We ran r²SCAN on the (100) surface of Pb3Sn2Se2Te3 [C2/m] (19.1 Å film) and found that its conduction band minimum below the vacuum level is 3.99 eV.

When a neutral P vacancy in In6P2As3Sb [P2/m] (24-atom cell, from the pure elements) is calculated with PET-OMAD-S (machine-learned potential), the E_f is 0.22 eV.